Sc2In2AlN5 [Imm2], (010) surface, 6.9 Å film; DFT (PBE); electron affinity χ 3.28 eV
LiZnP (lithium zinc phosphide) [F-43m, no. 216], (110) facet, 18.3 Å film; r2SCAN+D3(BJ); electron affinity χ 2.78 eV